DFT results

compound; symmetry; method; remark; formation energy from the elements [eV per atom]
trigonal In3GaP2As2; No. 156; rev-vdW-DF2; doubtful: it includes the strain energy of another functional's geometry; -0.20